DFT results

Calculations on Sr2ScCrO6 (space group C2/m) with r²SCAN+U yield a nearest neighbours (Cr–O) of 1.82 Å, a nearest neighbours (Sc–O) of 2.07 Å and a nearest neighbours (Sr–O) of 2.60 Å.

Calculations on FrRb2Ag3P2 (space group R-3m) with HSE06 yield a calculated band gap of 1.9 eV.